DFT results

Compound & Space group & Method & Theoretical energy band gap [eV] \\
\hline
Na2BeSe2 & Ibam & DD-RSH-CAM with spin-orbit coupling & 4.77 \\